We ran r2SCAN+rVV10 on the etch step (*O)3SiF + HF(g) + HF(g) → (*O)2SiF2 + *OH + HF(g) (HF breaking the Si-O back bond, with a second HF as the proton's relay) on low-cristobalite SiO2(101) surface with 4.9 F per 100 Å² (1.63 nm² slab model) (remark: charges from the smooth valence density) and found that its transition-state Bader charge q of the reacting silicon atom is 3.28 e and its transition-state Bader charge q of the reacting oxygen atom is -1.56 e.
When the gas-phase reaction Al(CH3CH(CH3)O)(CH3)2 → AlH(CH3)2 + CH3C(CH3)O is calculated with ωB97M(2)//PBE0-D3(BJ) (remark: the same calculation in ωB97M-V missed its lab check), the ΔH_298K of reaction is 188.3 kJ/mol.
When a Ga atom (bonded to 4 O at 1.82 to 1.87 Å) (the highest in coupling of 3 such) in low-density amorphous InGaZnO4 (5.24 g/cm³) (quenched sample no. 4, free of defects) is calculated with r2SCAN with semicore states (remark: such values missed their lab check; a learned potential made the glass), the ⁷¹Ga quadrupolar coupling constant C_Q is 27.9 MHz.
We ran harmonic transition-state theory on optB88-vdW//rev-vdW-DF2 on the reaction Ru(cymene)* + O* → Ru(cyclo[C(C(CH3)2)CHCHC(CH3)CHCH])* + OH* on Ru(0001) (cymene: p-cymene) (remark: the same calculation in rev-vdW-DF2 missed its lab check on barriers; the barrier may be too low, as DFT didn't follow the whole path) and found that its log10 of the forward rate constant in s⁻¹ at 200 °C, per site at unit coverages is -0.8, its log10 of the forward rate constant in s⁻¹ at 300 °C, per site at unit coverages is 1.6, its log10 of the forward rate constant in s⁻¹ at 400 °C, per site at unit coverages is 3.3 and its log10 kb (s⁻¹ per site, unit coverages) at 300 °C is 5.3.
We ran r2SCAN+rVV10 on the etch step (*Si)(*SiF)2SiF + H2O(g) + H2O(g) → (*Si)(*SiF)2Si(OH) + HF(g) + H2O(g) (H2O replacing F, with a second H2O as the proton's relay) on Si(110) with a monolayer of F (one on each outermost Si atom) (1.25 nm² slab model) and found that its Δμz per cell (TS − initial surface, z pointing out of the surface) is 0.69 e Å, its Hirshfeld (stockholder) charge of the reacting silicon atom in the activated complex is 0.17 e, its Hirshfeld (stockholder) charge of the reacting fluorine atom in the activated complex is -0.17 e and its Δμ per cell along the outward normal (final minus initial surface, any gaseous product removed) is 0.09 e Å.
We ran r2SCAN+rVV10 on the etch step *Ir + *Br → IrBr(g) (the Ir is an adatom, and takes Br from the terrace) on Ir(111) with 1.0 Br per nm² on its terrace (1.02 nm² cell) and found that its zero-point correction to the activation barrier is -0.01 eV.
We ran HSE06 ΔSCF on r2SCAN+rVV10 geometries on a surface Al atom (bonded to 6 O, and to Si of the adsorbate; 1.2 Å below the adsorbate-free surface's top heavy atom) beside reacted SiBr4 (split into Br3Si (on Al and O) and Br (on Al)) on clean α-Al2O3(0001) (0.73 nm⁻² coverage) (remark: its lab check passed, but had no case like this; other products may be lower) and found that its aluminum 2p3/2 core-electron binding energy shift (ΔCEBE) from the same level in the substrate is 0.48 eV.
When MoI2(a) → MoI(a) + I(a) on the Mo(110) surface with a preadsorbed nitrogen density of 10.7 atoms/nm² (lateral cell area: 1.12 nm²) is calculated with optB88-vdW//rev-vdW-DF2 (remark: the same calculation in rev-vdW-DF2 missed its lab check on clean surfaces' barriers; the layer rearranges into a lower form than its reference; the surface itself rearranges; the layer has a lower arrangement that the search missed; the barrier may be too high, as the path starts above the reactants' lowest state; the layer rearranges into a higher form than its reference, and a lower one may exist), the Ea,rev (from separately adsorbed products) is 1.65 eV.
When gaseous GeOCl2 (name: dichlorooxogermanium) is calculated with r2SCAN-D4//ωB97X-D3(BJ) (remark: this method's mean absolute error is over its lab check's limit), the ionization energy without geometry relaxation is 10.78 eV.
We ran rev-vdW-DF2//r2SCAN+rVV10 on bis(ethylcyclopentadienyl)ruthenium adsorbed on a full inhibitor layer of trimethoxy(propyl)silane (bound by Si(nPr)(OMe)3 + H* → SiC5H13O2* + CH4O; 2.5 per nm²), less one molecule per cell, on amorphous HfO2 with 6.7 OH per nm² (1.19 nm² cell) (remark: not checked against measurements; one patch of a glass that a learned potential made) and found that its adsorption energy for molecular (undissociated) adsorption, negative if favorable is -0.90 eV.
We ran r2SCAN on substitutional Ga on the Si site at the Si-core 30° Shockley partial in the basal plane of SiC (P6_3mc) (4H polytype, Burgers vector 1/3⟨1-100⟩, line along ⟨11-20⟩, glide plane (0001), core structure: glide set, with its core atoms paired along the line, one defect per 12.3 Å of line) (remark: not checked against measurements) and found that its charge transition level ε(+1/-1) at the dislocation core, relative to the bulk VBM is 1.12 eV and its (0/-1) transition level above the bulk valence band maximum for the defect in bulk material is 0.13 eV.
When the superlattice extrinsic stacking fault on (1 1 1) with displacement vector 1/3[-1 -1 2] on each of two planes in L12 Al3Lu is calculated with r2SCAN + Landauer transport (remark: this method missed its lab check on pure metals' clean boundaries), the specific resistance is 0.831 fΩ m², the 1 − T̄ (T̄ = mean electron transmission probability) is 31.1 % and the area-normalised Landauer conductance, G/A is 0.3739 ×10¹⁵ S/m².
We ran r2SCAN+rVV10 on the band of the bend of GeH bonded to three Ge (2 modes per cell) at the reacting site after the step Si2H6(g) → Si2H5* + H* (at neighbouring atoms of two dimers in one row (bare Ge and bare Ge)) on clean Ge(001)-(2×1) surface (A_cell = 2.6 nm²) (remark: the product may have lower forms) and found that its intensity-weighted band centre (harmonic) is 558 1/cm and its harmonic band position after H → D exchange is 398 1/cm.
When gaseous Ru(PMe3) (name: (trimethylphosphine)ruthenium) is calculated with B2GP-PLYP-D3(BJ)//ωB97X-D3(BJ) (remark: the singlet is spin-contaminated, so the true gap is probably about twice this; spin-contaminated), the E(singlet) − E(triplet) is 0.15 eV.
When interstitial S in CoAl (Pm-3m) (most stable site, S next to 4 Co and 2 Al, S taken from S2 gas) is calculated with RPBE on rescaled r2SCAN geometries (remark: not checked against measurements; run without spin, though r2SCAN would give the crystal moments; the small cell strains the interstitial, raising its energy), the heat of solution without zero-point correction is 4.66 eV and the solution energy E_sol with r²SCAN ZPE is 4.73 eV.
When an O atom (in C4H10AlO; bonded to C and Al) of reacted AlMe2(OiPr) (split into C4H10AlFO (with F from the slab, on F) and CH3 (on Si)) on β-Si3N4(0001) with 6.0 F and 6.0 NH per nm² (coverage 0.67 per nm²) is calculated with r2SCAN on r2SCAN+rVV10 geometries (remark: other products may be lower), the net Bader charge of the oxygen atom in the ground state is -1.39 e, the QTAIM charge of O in the presence of the core hole, including the hole's charge is -0.78 e and the Bader electrons gained by the adsorbate upon core-hole creation (overestimates the charge transfer) is 0.09.